Simulation summary

| Formula | System | Method | Remark | Result |
|---|---|---|---|---|
| bare copper(111) | reaction AlEt3 → AlEt2* + Et* (AlEt3 = triethylaluminium) at a full inhibitor layer of aniline (bound by aniline → C6H6N* + ½ H2; 5.4 per nm²), less one molecule per cell,, at a gas pressure of 10 Pa, in a 1.48 nm² simulation cell | transition-state theory on optB88-vdW//r²SCAN+rVV10 | not checked against measurements; from a constrained structure, not a true saddle; with estimated vibrations | log10 of the rate constant of the reaction from the adsorbed state in s⁻¹ (250 °C) -22.1 |
| amorphous HfO2 film surface with an areal OH density of 6.7/nm² | reaction O-H* + HfCl4 → O-HfCl3* + HCl at a full inhibitor layer of CF3C2H4SH (bound by CF3C2H4SH + OH* → C3H4SF3* + H2O; 3.3 per nm²), at a gas pressure of 10 Pa, in a 1.19 nm² simulation cell | transition-state theory on ωB97M-V//r²SCAN+rVV10 | not checked against measurements; an unconfirmed saddle; one patch of a glass that a learned potential made; with estimated vibrations | log10 of the rate constant of the reaction from the adsorbed state in s⁻¹ (250 °C) 8.0; log10 of the reverse rate constant in s⁻¹ (250 °C) 9.4; log10 of the reaction probability per collision (250 °C) 0.0 |